* Ag4AuCaMg (I-4m2, #119): rVV10 (remark: doubtful: it includes the strain energy of another functional's geometry) formation energy -0.3 eV per atom
* rock salt tantalum monocarbide (Fm-3m, #225), rhodium-for-tantalum substitution, 1 in 16: DFT (r2SCAN) (remark: doubtful) substitution energy 4.0 eV